Nb3VPt8 [Immm] was studied in HSE06 hybrid DFT, where its density of states within about 0.4 eV of the Fermi energy equals 0.348 states/eV per atom.

Within HSE06 hybrid DFT, Co4Sn [R-3m] (remark: doubtful) is found to have a volume of 15.2 Å³/atom.

Within DFT (PBEsol), Cu4O3 [I41/amd] (remark: doubtful) is found to have a reflectivity R(λ = 589 nm) of 26.55 %, an optical constant n at 589 nm of 2.314, an Im(ñ) at 589 nm of 1.272, an optical constant n at 193 nm of 1.126 and an Im(ñ) at 193 nm of 1.354.

Al [Fm-3m] (at 5 GPa) was studied in DFT-LDA, where its density of states within about 0.2 eV of the Fermi energy equals 0.374 states/eV per atom and its avg. Fermi velocity v_F equals 14.78 10⁵ m/s.

Within PET-OMAD-S (machine-learned potential), Sn3Hg3Se2Te4 [C2/m] (C2/m ordering, 33% unlike pairs) is found to have an energy relative to the Cm ordering of 2.038 meV per atom.

Within HSE06 hybrid DFT, Ir2Co8Ni [C2/m] is found to have a magnetization M of 1.67 μ_B/atom.

C4H8N2S4 [C2/m] was studied in HSE06+D3(BJ), where its computed smallest valence-to-conduction band gap at the same k-point equals 1.813 eV and its directionally averaged hole effective mass (harmonic mean) equals 0.989 m0.

Within AM05, Rb2GeBr2I2 [I4/mmm] is found to have a computed smallest valence-to-conduction band gap at the same k-point of 1.158 eV.

Within GLLB-SC, Ge3Sn3Si2 [Cm] (+0.5% biaxial strain in the (001) plane) is found to have a computed smallest valence-to-conduction band gap at the same k-point of 0.372 eV.

Within PET-OMat-S (machine-learned potential), CuAu5Ga2Bi2 [P3m1] is found to have a heat of formation of -0.03 eV per atom.

CrMn3Ni2 [Amm2] (+2.4% biaxial strain in the (001) plane) was studied in r²SCAN+rVV10, where its density of states within about 0.2 eV of the Fermi energy equals 1.321 states/eV per atom, its energy difference ΔE with respect to the unstrained lattice equals 16.71 meV per atom and its direction-averaged in-plane stress σ_ip (positive for tension) equals 10.19 GPa.

Ga2CrTeO8 [Cmmm] (biaxially strained by +1.2% in the (001) plane) was studied in HSE06 hybrid DFT, where its largest local magnetic moment (spin contribution) equals 2.123 μ_B.

Au4CuBi4 [I-42m] (pressure: 4 GPa) was studied in PET-OMat-S (machine-learned potential), where its volume equals 23.6 Å³/atom.

SnPb2Si13 [P-42m] (-2.4% biaxial strain in the (001) plane) was studied in r2SCAN meta-GGA, where its energy difference ΔE with respect to the unstrained lattice equals 12.42 meV per atom and its direction-averaged in-plane stress σ_ip (positive for tension) equals -3.730 GPa.

Within MACE-MPA-0 (machine-learned potential), LuScTa2O8 [P2] (remark: without LO-TO splitting) is found to have a highest optical phonon frequency at Γ of 796 1/cm.

Within HSE06 hybrid DFT, Ga4SnSb2Te [Fmm2] (+2.4% biaxial strain in the (001) plane) is found to have a volume of 30.3 Å³/atom.

Rb5CuAs2 [R-3m] (lattice parameters set to Cs5CuAs2 values) was studied in r²SCAN+D3(BJ), where its computed smallest valence-to-conduction band gap at the same k-point equals 0.656 eV.

Cr4AgZnTe8 [F-43m] was studied in HSE06 hybrid DFT, where its heat of formation equals -0.49 eV per atom.

Within DFT (PBEsol), Mg3PbH2 [Cmcm] is found to have a frequency of the lowest Γ-point optical mode (negative values denote imaginary frequencies) of 44.36 1/cm.

HfZrVS6 [P3m1] was studied in rev-vdW-DF2, where its largest local magnetic moment (spin contribution) equals 1.112 μ_B.

CrCu2 [I4/mmm] was studied in r2SCAN meta-GGA (remark: not the ground state; doubtful), where its K_0 equals 199 GPa.

Within vdW-DF3-opt1, ZrFeRhTl [F-43m] is found to have a density of states within about 0.2 eV of the Fermi energy of 0.312 states/eV per atom and an avg. Fermi velocity v_F of 2.671 10⁵ m/s.

SeO2 [Pmc21] (-1% biaxial strain in the (010) plane) was studied in rev-vdW-DF2 (remark: doubtful: it relaxed to a cell whose proportions differ from the given one's by over 8%), where its electron effective mass equals 0.95 m0.

SrCaPd2Sn4Si2 [C2] (on the lattice of SrCaPd2Ga4Si2) was studied in r2SCAN meta-GGA, where its computed band gap equals 0.00 eV.